We ran PBEsol on La3AlS (Pm-3m) and found that its E_form is -0.79 eV per atom.
When VMnGa (I4mm) is calculated with RPA@r2SCAN (remark: doubtful: it includes the strain energy of another functional's geometry), the E_form is -0.24 eV per atom.